Simulation summary

When BaVCoP<sub>2</sub> (space group I-4m2) is calculated with SevenNet-l3i5 (machine-learned potential), the volume is 19 Å3/atom.
We ran SevenNet-l3i5 (machine-learned potential) on SmSeF (space group P4/nmm) and found that its volume is 19 Å3/atom.